a 6-atom Nb cluster on monolayer 1T-PtSe2, lowest form found, unreacted with the surface by DFT (PBEsol) (remark: the same calculation in r2SCAN+rVV10 missed its lab check; an atom lies within the surface; includes the cost of undoing the adatoms' reaction with the surface; a much lower form may have been missed; a larger cell may hold a lower, longer shape; includes a reaction with the surface; rests on an intact structure that is metastable against reacting with the surface; the flat form isn't level) -> −E_form per atom of the adsorbed cluster, relative to isolated adatoms (positive = stable) -0.99 eV
rutile TiO2 (P42/mnm), vanadium (V, which isn't a vacancy) on Ti's site, net spin 0 μB at charge +1 and 1 μB at charge 0 by hybrid DFT (HSE06) (remark: depends on the cell's size; such values missed their lab check) -> Franck–Condon energy EFC in final charge state +1, from the ground-state geometry of initial charge state 0 1.17 eV, electron–phonon coupling strength (Huang–Rhys factor) in charge state +1, from the geometry of charge state 0 30, accepting-mode phonon energy ħΩ for charge state +1, along the +1/0 configuration coordinate 34 meV, Franck–Condon energy EFC in final charge state 0, from the ground-state geometry of initial charge state +1 1.38 eV, electron–phonon coupling strength (Huang–Rhys factor) in charge state 0, from the geometry of charge state +1 43, accepting-mode phonon energy ħΩ for charge state 0, along the +1/0 configuration coordinate 28 meV
amorphous phase of In-Ga-Zn-O with 3:2:1 cation stoichiometry, O atom (bonded to 3 In and 1 Ga; 3.41 Å from the defect) at an O vacancy holding one H (charge +1; as H on metal; the missing O was bonded to 3 In; nearest metals In at 2.0 Å, In at 2.5 Å, In at 3.2 Å, In at 3.3 Å and Ga at 3.5 Å) by LAK on r2SCAN geometries (remark: such values missed their lab check; a learned potential made the glass; the sign means little, as η is near 1) -> C_Q(¹⁷O) 2.74 MHz
cubic Y₂O₃ (Ia3̄), Ge–Ca complex (Ge(Y)–Ca(Y)), charge +2, spin 1, on the Y site with 6 O at a mean 2.28 Å and the Y site with 6 O at a mean 2.28 Å, about C1 symmetry, nucleus: Y with 6 O at 2.20 to 2.46 Å, 4.7 Å from the atom with the most spin by hybrid DFT (HSE06) (remark: the isotropic part lacks core polarization) -> smallest-magnitude principal value of the ⁸⁹Y hyperfine tensor 4.04 MHz, ⁸⁹Y HFC principal value (middle in magnitude) 4.17 MHz, ⁸⁹Y HFC principal value (largest in magnitude) 4.34 MHz
reaction 11/2 Al(N(CH3)2)3(g) + Ni(CH2CHCH2)Cp(g) → NiAl3(s) + 5/2 AlCp(g) + 12 CH3NCH2(g) + 9/2 HCN(g) + 16 H2(g) by RPBE//rev-vdW-DF2 (remark: this method missed its lab check, putting depositions too far uphill) -> electronic energy of reaction 24.56 eV, reaction Gibbs energy at 200 °C with all gaseous species at partial pressures of 1 bar 0.56 eV, reaction Gibbs energy at 300 °C with all gaseous species at partial pressures of 1 bar -3.50 eV, reaction Gibbs energy at 400 °C with all gaseous species at partial pressures of 1 bar -7.58 eV
amorphous Ga2O3, reaction Ga-O + HCl → Ga-Cl + H-O of one molecule with one Ga-O bond, at one 2.03 Å bond picked for a low transition state, with the attacked Ga bonded to 5 O, and the leaving O to 4 Ga at angles of 92°, 94° and 138° to the bond by r2SCAN+rVV10 (remark: a learned potential made the glass; the molecule splits at another bond first) -> calculated supercell band gap at Γ in the product state 2.08 eV
boundary diffusion of Sn along the commensurate (coincidence) Cu(111)/3C-SiC(111) interface, Si termination, commensurate 13:9 interface supercell, rotated 13.9°, SiC strained -1.4%/-1.4% by RPBE (remark: the same calculation in r2SCAN missed its lab check; an idealized interface) -> diffusion activation energy along [1̄01], including any defect formation 1.52 eV, diffusion activation energy along [12̄1], including any defect formation 1.52 eV, activation energy in the easiest direction minus the bulk value 0.06 eV, activation energy in the easiest direction minus the bulk value, plus the segregation energy -0.26 eV
Ag(111) + 4.6 F/nm² (adsorbed on the bare surface), 0.86 nm² supercell by r2SCAN+rVV10 -> number of broken back bonds per cell 0
AlBr₂I* on Al-terminated D0₂₃ (tI16) ZrAl₃(110) by detailed balance with unit sticking on r2SCAN+rVV10//rev-vdW-DF2 (remark: the same calculation in rev-vdW-DF2 missed its lab check on binding energies) -> log10 of the rate constant for desorption in s⁻¹ at 200 °C -9.3, log10 of the rate constant for desorption in s⁻¹ at 300 °C -4.8, log10 of the rate constant for desorption in s⁻¹ at 400 °C -1.6
a-Ga-Zn-O (cation ratio Ga:Zn = 1:1), Ga atom (neighbours O at 1.78, 1.82 and 1.85 Å; H at 1.66 Å; nearest metal Zn at 2.75 Å; 1.66 Å from the defect) at an O vacancy holding one H (charge +1; as H on metal; the missing O was bonded to 2 Ga and 1 Zn; nearest metals Ga at 1.8 Å, Ga at 1.9 Å, Zn at 2.6 Å, Zn at 2.9 Å and Ga at 3.3 Å) by HSE06 ΔSCF on r2SCAN geometries (remark: not checked against measurements; a learned potential made the glass; without the cell's charged background, about 0.2 eV higher per unit of positive charge) -> Ga 2p core-level binding energy shift relative to the Ga average in the defect-free film -0.17 eV
bare (111)-oriented aluminum surface, Sn atom (in C6H18N3Sn; bonded to 3 N, and to 2 Al of the surface) of reacted Sn(NMe2)4 (split into C6H18N3Sn (on Al) and C2H6N (on Al)), coverage = 0.91/nm2 by r2SCAN+rVV10 (remark: other products may be lower) -> shortest Sn–N bond 2.06 Å, Sn-N bond length (max) 2.48 Å, length of the shortest bond from tin to surface aluminum 2.74 Å, length of the longest bond from tin to surface aluminum 2.77 Å, height above the topmost non-hydrogen atom of the adsorbate-free surface 2.4 Å
aqueous-phase F⁻-induced B–O cleavage of the borosilicate glass model B(OH)₂–OSi(OH)₃, etchant 1 mol dm⁻³, 1 additional explicit solvent water, associative mechanism by PBE0-D3(BJ)/SMD//B3LYP-D4 (remark: this method missed its lab check; with so few waters the barrier may be far off) -> largest free energy barrier at 25 °C measured from the reactants or any preceding minimum 81.4 kJ/mol, log10(k_Eyring/s⁻¹) per bond at 25 °C with 1 mol/L etchant -1.5